Task: estimate the DFT-LDA result for Zn substituting for Ga in GaAl3PAs3 (R3m) (1 in 4) (remark: doubtful: it includes the strain energy of another functional's geometry).
Answer: substitution energy 1.22 eV

Task: estimate the DFT-LDA result for substitutional Cl on the S site (Cl_{S}) in MoS2Se2Ta (P-6m2) (1-in-8 replacement) (remark: doubtful: it includes the strain energy of another functional's geometry).
Answer: substitution energy -0.74 eV

Task: estimate the rev-vdW-DF2 result for substitutional Hf on the Ti site (Hf_{Ti}) (site 2 of 2) in Si8Ti3V (C222) (1-in-6 replacement) (remark: doubtful: it includes the strain energy of another functional's geometry).
Answer: substitution energy 0.33 eV

Q: What does r2SCAN meta-GGA give for substitutional Si on the Ge site (Si_{Ge}) in CdGeO3 (cadmium metagermanate) (R-3c) (1-in-8 replacement)?
A: The substitution energy is -2.60 eV.

Q: What does SevenNet-l3i5 (machine-learned potential) give for substitutional F on the O site (F_{O}) (site 3 of 3) in Al4CO4 (aluminium tetraoxycarbide) (Cmc21) (1-in-16 replacement)?
A: The substitution energy is 0.93 eV.

Task: estimate the PET-OMAD-S (machine-learned potential) result for substitutional Ru on the Ir site (Ru_{Ir}) (next to 2 Ir, 2 Ni and 6 Si) in Ir2NiPtSi4 (Pm) (1-in-8 replacement).
Answer: substitution energy 0.29 eV

Q: What does DFT (PBE) give for substitutional Zn on the Li site (Zn_{Li}) (site 2 of 2) in CdGe2Li2Si (R3m) (1-in-8 replacement)?
A: The substitution energy is 1.06 eV.

Q: What does DFT (PBE) give for substitutional Zn on the Al site (Zn_{Al}) in AlGaIn2P4 (P3m1) (1-in-4 replacement) (remark: doubtful: it includes the strain energy of another functional's geometry)?
A: The substitution energy is 1.27 eV.

Task: estimate the DFT (PBE) result for Fe substituting for Ti in ZrTi2N3 (P-3m1) (1 in 8).
Answer: substitution energy 3.83 eV

Task: estimate the PET-OMat-S+D3(BJ) (machine-learned potential) result for substitutional Bi on the Mo site (Bi_{Mo}) (site 1 of 4) in Mo4S4Se3Te (P3m1) (1-in-12 replacement).
Answer: substitution energy 4.19 eV

Task: estimate the DFT (PBEsol) result for substitutional Ta on the Zr site (Ta_{Zr}) in C15 V2Zr (Fd-3m) (1-in-8 replacement).
Answer: substitution energy -0.29 eV

Task: estimate the DFT (PBE) result for substitutional N on the O site (N_{O}) (site 6 of 6) in ordered Mg0.5Zn0.5O (P3m1) (1-in-18 replacement) (remark: doubtful: it includes the strain energy of another functional's geometry).
Answer: substitution energy 4.54 eV

Task: estimate the DFT (PBEsol) result for substitutional Cl on the N site (Cl_{N}) (site 2 of 4) in Hf5N6Zr (P2/m) (1-in-12 replacement).
Answer: substitution energy 5.05 eV

Q: What does DFT-LDA give for substitutional Al on the Sc site (Al_{Sc}) in InN3Sc2 (Immm) (1-in-10 replacement) (remark: doubtful: it includes the strain energy of another functional's geometry)?
A: The substitution energy is 2.24 eV.

Task: estimate the DFT (PBE) result for substitutional Cr (Cr_{Mo}) in Mo (molybdenum) (Im-3m) (1-in-32 replacement) (remark: doubtful).
Answer: substitution energy 0.33 eV

Q: What does DFT (PBEsol) give for substitutional Ru on the Co site (Ru_{Co}) in CoNiSi4 (R-3m) (1-in-4 replacement)?
A: The substitution energy is 0.97 eV.